Simulation summary

* L12 VCo3, Pt_Co defect, substituted fraction x = 1/24: HSE06 hybrid DFT density of states N(E) averaged over approximately EF ± 0.4 eV 0.407 states/eV per atom
* tetragonal La5In3 [I4/mcm, tetragonal]: HISS density of states N(E) averaged over approximately EF ± 0.4 eV 0.710 states/eV per atom
* SrZn5 [P6/mmm], Zr substituting for Sr, 1 in 6: SOGGA density of states N(E) averaged over approximately EF ± 0.4 eV 0.384 states/eV per atom
* triclinic Sc3In7 [P-1, triclinic]: r2SCAN meta-GGA density of states N(E) averaged over approximately EF ± 0.4 eV 0.491 states/eV per atom
* orthorhombic Hf3Ni4Si4 [Immm, orthorhombic], neutral V_Hf defect (12-fold site), 33-atom host supercell: DFT-LDA density of states N(E) averaged over approximately EF ± 0.4 eV 0.507 states/eV per atom
* La2Ag3Zn4In [P-4m2]: optPBE-vdW density of states N(E) averaged over approximately EF ± 0.4 eV 0.705 states/eV per atom
* Y2NbIr3 [P63/mmc], Hf substituting for Nb, 1 in 6: HSE06 hybrid DFT density of states N(E) averaged over approximately EF ± 0.4 eV 0.502 states/eV per atom
* hexagonal Y5Sb3 [P63/mcm, hexagonal]: r2SCAN+SOC density of states N(E) averaged over approximately EF ± 0.4 eV 0.720 states/eV per atom